Calculated properties

Task: estimate the DFT-r2SCAN result for the (10-10) surface of CoSn8 (space group P-62m) (13.9 Å film).
Answer: work function φ 4.3 eV

Task: estimate the HSE12+SOC result for orthorhombic PtSi2 (010) (space group Pnnm, #58) (film thickness 12.0 Å).
Answer: work function φ 4.8 eV

Task: estimate the mTASK result for tetragonal In2ZnPd3 (101) (space group P4/mmm, #123) (film thickness 12.0 Å).
Answer: work function φ 3.8 eV

Task: estimate the DFT-r2SCAN result for tetragonal CuCoTi2 (110) (space group P4mm, #99) (film thickness 8.6 Å) (remark: doubtful).
Answer: work function φ 4.2 eV

Task: estimate the DFT-r2SCAN result for tetragonal Ru3NbTaTi (110) (space group P4mm, #99) (film thickness 6.5 Å).
Answer: work function φ 4.5 eV

Q: What does DFT-PBEsol give for monoclinic Co2Ir3W (110) (space group C2/m, #12) (film thickness 10.1 Å)?
A: The work function φ is 4.8 eV.

Q: What does DFT (LDA) give for the (110) surface of MgZrPdAg (space group F-43m) (4.6 Å film)?
A: The work function φ is 4.3 eV.

Task: estimate the DFT-r2SCAN result for rhombohedral NiV2TiSi2 (11-20) (space group R-3m, #166) (film thickness 5.5 Å) (remark: doubtful).
Answer: work function φ 4.2 eV

Q: What does DFT-PBEsol give for hexagonal FeMnSi (10-10) (space group P-62m, #189) (film thickness 16.4 Å)?
A: The work function φ is 4.6 eV.

Q: What does DFT-PBEsol give for an As dopant on a Se site (AsSe) (next to 3 Al) in a sheet of AlInSe3 (with 4.76% arsenic) (remark: doubtful)?
A: The work function φ is 6.2 eV.

Q: What does MS1 give for tetragonal TaSi2C3 (100) (space group I-4m2, #119) (film thickness 7.9 Å)?
A: The work function φ is 4.3 eV.

Q: What does DFT-HSE06 give for the (101) surface of Nb5Ga3 (space group I4/mcm) (6.8 Å film)?
A: The work function φ is 3.8 eV.